DFT results

Crystal, Symmetry, Theory, Calculated band gap [eV]
YAc₃P₂N₆, "P3̄m1, No. 164", HSE06, 2.0
NaMn₂Sb₃O₆, "C2/m, No. 12", r2SCAN+U, 0.0